Calculated properties

## Cu2MoO5 [C2/m]
Boltzmann equation in r²SCAN+U results
κC/(κP + κC) at T = 300 K (r2SCAN+U phonon BTE): 23.00 %
average phonon linewidth-to-frequency ratio at 300 K from the Boltzmann transport equation with r2SCAN+U: 5.10 %

## MnTi2O6 [C2/m]
Boltzmann equation in r²SCAN+U results
κC/(κP + κC) at T = 300 K (r2SCAN+U phonon BTE): 4.36 %
average phonon linewidth-to-frequency ratio at 300 K from the Boltzmann transport equation with r2SCAN+U: 1.63 %